r²SCAN+rVV10 predicts that Sr2Pd3Sb3 (Immm) has a reflectance at 450 nm of 43 %, a reflectance at 550 nm of 39 %, a reflectance at 633 nm of 42 % and a reflectance at 650 nm of 42 %. r2SCAN gives BaCu2Ga2Al (Cmcm) a G of 50.7 GPa, a Young modulus of 125 GPa, a ν of 0.23, a mass density of 6.38 g/cm3, a bulk modulus under hydrostatic loading of 76.7 GPa and a universal elastic anisotropy index of 0.08.